BEEF-vdW run on scandium sesquitelluride (Sc2Te3) (C2/c), under 4 GPa finished: density of states within about 0.2 eV of the Fermi energy = 0.079 states/eV per atom
DFT-HSE06 run on Cd2GaBiO6 (R3) finished: computed min. direct gap = 1.522 eV
LC-ωPBE run on MgVO2 (C2/m), -1% uniaxial strain along [100] finished: magnetic moment per atom = 0.0 Bohr magnetons per atom
DFT-r2SCAN run on Na3AgI3Br (Pm-3m) (remark: without LO-TO splitting) finished: top zone-centre optical mode = 160 cm⁻¹
OFR2 run on Ti2ZnN (Cmcm) (remark: doubtful: it includes the strain energy of another functional's geometry) finished: formation enthalpy = -1.2 eV/atom
DFT-PBEsol run on LaPtBi2 (P4/nmm) finished: frequency of the lowest Γ-point optical mode (negative values denote imaginary frequencies) = -48.05 cm⁻¹
DFT-r2SCAN run on CoInSi (P2_1/m) finished: formation enthalpy = -0.1 eV/atom
DFT-HSE06 run on LaBiScAlO6 (R3) finished: computed E_gap = 4.0 eV